Simulation summary

We ran r2SCAN on 119Sn Mössbauer spectroscopy of hexagonal intermetallic Ba3PtIn3Sn2 in P-62m, hexagonal and found that its Sn Mössbauer isomer shift with respect to CaSnO3 or SnO2 is 2.18 mm/s, its tin quadrupole splitting Δ is 2.61 mm/s, its zz component of the Sn electric-field-gradient tensor in its principal axis system is -31.5 ×10²¹ V/m² and its quadrupole asymmetry parameter for tin is 0.00.

When 119Sn Mössbauer spectroscopy of hexagonal intermetallic GdPtSn in P-62m, hexagonal is calculated with r2SCAN, the Sn Mössbauer isomer shift with respect to CaSnO3 or SnO2 is 1.67 mm/s, the tin quadrupole splitting Δ is -0.66 mm/s, the zz component of the Sn electric-field-gradient tensor in its principal axis system is 7.69 ×10²¹ V/m² and the quadrupole asymmetry parameter for tin is 0.48.

We ran r²SCAN+rVV10 on 119Sn Mössbauer spectroscopy of rhombohedral lithium cadmium tin bromide Li2CdSnBr6 in R3, rhombohedral and found that its Sn Mössbauer isomer shift with respect to CaSnO3 or SnO2 is 4.24 mm/s, its tin quadrupole splitting Δ is -0.11 mm/s, its zz component of the Sn electric-field-gradient tensor in its principal axis system is 1.39 ×10²¹ V/m² and its quadrupole asymmetry parameter for tin is 0.00.

We ran r2SCAN on 119Sn Mössbauer spectroscopy of monoclinic strontium tin fluoride SrSn2F6 in C2/c, monoclinic and found that its Sn Mössbauer isomer shift with respect to CaSnO3 or SnO2 is 3.26 mm/s, its tin quadrupole splitting Δ is 1.83 mm/s, its zz component of the Sn electric-field-gradient tensor in its principal axis system is -21.7 ×10²¹ V/m² and its quadrupole asymmetry parameter for tin is 0.35.

We ran r2SCAN on 119Sn Mössbauer spectroscopy of rhombohedral KSn2(AsO4)3 in R-3c, rhombohedral and found that its Sn Mössbauer isomer shift with respect to CaSnO3 or SnO2 is -0.22 mm/s, its tin quadrupole splitting Δ is 0.07 mm/s, its zz component of the Sn electric-field-gradient tensor in its principal axis system is -0.79 ×10²¹ V/m² and its quadrupole asymmetry parameter for tin is 0.00.

When 119Sn Mössbauer spectroscopy of orthorhombic barium tin oxide Ba3SnO4 in Pmn2_1, orthorhombic is calculated with r2SCAN, the Sn Mössbauer isomer shift with respect to CaSnO3 or SnO2 is 2.40 mm/s, the tin quadrupole splitting Δ is 2.84 mm/s, the zz component of the Sn electric-field-gradient tensor in its principal axis system is -30.0 ×10²¹ V/m² and the quadrupole asymmetry parameter for tin is 0.96.

We ran r2SCAN on 119Sn Mössbauer spectroscopy of cubic intermetallic Nb6AlSn in Pm-3, cubic and found that its Sn Mössbauer isomer shift with respect to CaSnO3 or SnO2 is 1.43 mm/s and its tin quadrupole splitting Δ is 0.00 mm/s.

When 119Sn Mössbauer spectroscopy of tetragonal intermetallic Ti2Ni2Sn in P4/mbm, tetragonal is calculated with r2SCAN, the Sn Mössbauer isomer shift with respect to CaSnO3 or SnO2 is 1.46 mm/s, the tin quadrupole splitting Δ is -0.97 mm/s, the zz component of the Sn electric-field-gradient tensor in its principal axis system is 11.7 ×10²¹ V/m² and the quadrupole asymmetry parameter for tin is 0.00.

We ran r2SCAN on 119Sn Mössbauer spectroscopy of monoclinic rhodium tin arsenide RhSnAs in P2_1/c, monoclinic and found that its Sn Mössbauer isomer shift with respect to CaSnO3 or SnO2 is 2.22 mm/s, its tin quadrupole splitting Δ is -1.21 mm/s, its zz component of the Sn electric-field-gradient tensor in its principal axis system is 14.5 ×10²¹ V/m² and its quadrupole asymmetry parameter for tin is 0.14.

When the 119Sn Mössbauer spectrum of CsScSn2F8 in P-1 is calculated with r2SCAN, the Sn Mössbauer isomer shift with respect to CaSnO3 or SnO2 is 3.30 mm/s, the tin quadrupole splitting Δ is 2.11 mm/s, the zz component of the Sn electric-field-gradient tensor in its principal axis system is -25.2 ×10²¹ V/m² and the quadrupole asymmetry parameter for tin is 0.23.

When 119Sn Mössbauer spectroscopy of trigonal intermetallic IrPtSn2 in P-3m1, trigonal is calculated with r2SCAN, the Sn Mössbauer isomer shift with respect to CaSnO3 or SnO2 is 1.66 mm/s, the tin quadrupole splitting Δ is -0.56 mm/s, the zz component of the Sn electric-field-gradient tensor in its principal axis system is 6.80 ×10²¹ V/m² and the quadrupole asymmetry parameter for tin is 0.00.

When 119Sn Mössbauer spectroscopy of tetragonal intermetallic Gd2Au2Sn in P4/mbm, tetragonal is calculated with r2SCAN, the Sn Mössbauer isomer shift with respect to CaSnO3 or SnO2 is 2.00 mm/s, the tin quadrupole splitting Δ is -0.19 mm/s and the quadrupole asymmetry parameter for tin is 0.00.

We ran r2SCAN on the 119Sn Mössbauer spectrum of SrPdZn2Sn in Imm2 and found that its Sn Mössbauer isomer shift with respect to CaSnO3 or SnO2 is 1.89 mm/s, its tin quadrupole splitting Δ is -0.69 mm/s, its zz component of the Sn electric-field-gradient tensor in its principal axis system is 8.19 ×10²¹ V/m² and its quadrupole asymmetry parameter for tin is 0.35.

We ran r2SCAN on the 119Sn Mössbauer spectrum of AgSn(SO4)2 in R-3 and found that its Sn Mössbauer isomer shift with respect to CaSnO3 or SnO2 is 2.60 mm/s, its tin quadrupole splitting Δ is 0.15 mm/s, its zz component of the Sn electric-field-gradient tensor in its principal axis system is -1.77 ×10²¹ V/m² and its quadrupole asymmetry parameter for tin is 0.00.

We ran r²SCAN+rVV10 on 119Sn Mössbauer spectroscopy of orthorhombic SnGeTe2 in Pnma, orthorhombic and found that its Sn Mössbauer isomer shift with respect to CaSnO3 or SnO2 is 3.21 mm/s, its tin quadrupole splitting Δ is 0.81 mm/s, its zz component of the Sn electric-field-gradient tensor in its principal axis system is -8.87 ×10²¹ V/m² and its quadrupole asymmetry parameter for tin is 0.82.

We ran r2SCAN on the 119Sn Mössbauer spectrum of CoRhZnSn in F-43m and found that its Sn Mössbauer isomer shift with respect to CaSnO3 or SnO2 is 1.23 mm/s, its tin quadrupole splitting Δ is -0.01 mm/s, its zz component of the Sn electric-field-gradient tensor in its principal axis system is 0.136 ×10²¹ V/m² and its quadrupole asymmetry parameter for tin is 0.00.

When 119Sn Mössbauer spectroscopy of orthorhombic barium aluminum tin germanide Ba3Al2SnGe in Imm2, orthorhombic is calculated with r2SCAN, the Sn Mössbauer isomer shift with respect to CaSnO3 or SnO2 is 1.86 mm/s, the tin quadrupole splitting Δ is 0.39 mm/s, the zz component of the Sn electric-field-gradient tensor in its principal axis system is -4.42 ×10²¹ V/m² and the quadrupole asymmetry parameter for tin is 0.56.

When 119Sn Mössbauer spectroscopy of tetragonal intermetallic Pd14GaSn in P4/mmm, tetragonal is calculated with r2SCAN, the Sn Mössbauer isomer shift with respect to CaSnO3 or SnO2 is 1.43 mm/s, the tin quadrupole splitting Δ is 0.22 mm/s, the zz component of the Sn electric-field-gradient tensor in its principal axis system is -2.62 ×10²¹ V/m² and the quadrupole asymmetry parameter for tin is 0.00.

When the 119Sn Mössbauer spectrum of TiPd8Sn2 in C2/m is calculated with r2SCAN, the Sn Mössbauer isomer shift with respect to CaSnO3 or SnO2 is 1.58 mm/s, the tin quadrupole splitting Δ is -0.88 mm/s, the zz component of the Sn electric-field-gradient tensor in its principal axis system is 9.59 ×10²¹ V/m² and the quadrupole asymmetry parameter for tin is 0.81.

We ran r²SCAN+rVV10 on 119Sn Mössbauer spectroscopy of monoclinic CsSnBrF2 in Cm, monoclinic and found that its Sn Mössbauer isomer shift with respect to CaSnO3 or SnO2 is 3.48 mm/s, its tin quadrupole splitting Δ is 1.98 mm/s, its zz component of the Sn electric-field-gradient tensor in its principal axis system is -23.4 ×10²¹ V/m² and its quadrupole asymmetry parameter for tin is 0.36.

We ran r²SCAN+rVV10 on the 119Sn Mössbauer spectrum of Ag2SnSbS4 in Pmn21 and found that its Sn Mössbauer isomer shift with respect to CaSnO3 or SnO2 is 3.19 mm/s, its tin quadrupole splitting Δ is 0.60 mm/s, its zz component of the Sn electric-field-gradient tensor in its principal axis system is -7.24 ×10²¹ V/m² and its quadrupole asymmetry parameter for tin is 0.21.

We ran r2SCAN on 119Sn Mössbauer spectroscopy of monoclinic potassium thallium tin fluoride KTlSn2F6 in C2/c, monoclinic and found that its Sn Mössbauer isomer shift with respect to CaSnO3 or SnO2 is 2.85 mm/s, its tin quadrupole splitting Δ is 2.00 mm/s, its zz component of the Sn electric-field-gradient tensor in its principal axis system is -23.9 ×10²¹ V/m² and its quadrupole asymmetry parameter for tin is 0.23.

When the 119Sn Mössbauer spectrum of KCrSn2Br8 in P-1 is calculated with r²SCAN+rVV10, the Sn Mössbauer isomer shift with respect to CaSnO3 or SnO2 is 3.93 mm/s, the tin quadrupole splitting Δ is 0.61 mm/s, the zz component of the Sn electric-field-gradient tensor in its principal axis system is -7.31 ×10²¹ V/m² and the quadrupole asymmetry parameter for tin is 0.27.

We ran r2SCAN on 119Sn Mössbauer spectroscopy of orthorhombic lanthanum tin carbide La5Sn2C2 in Pbam, orthorhombic and found that its Sn Mössbauer isomer shift with respect to CaSnO3 or SnO2 is 1.92 mm/s, its tin quadrupole splitting Δ is 0.71 mm/s, its zz component of the Sn electric-field-gradient tensor in its principal axis system is -8.11 ×10²¹ V/m² and its quadrupole asymmetry parameter for tin is 0.62.